First-principles data

When a surface Ru atom (bonded to H, 6 Al and 4 Ru, and to C of the adsorbate; 0.1 Å above the adsorbate-free surface's top heavy atom) beside intact adsorbed HCHO on clean (110)-oriented RuAl surface (coverage 1.00 per nm²) is calculated with RPBE ΔSCF on r2SCAN+rVV10 geometries (remark: its lab check passed, but had no case like this), the ΔBE(Ru 3d5/2) vs. the substrate peak is 0.20 eV.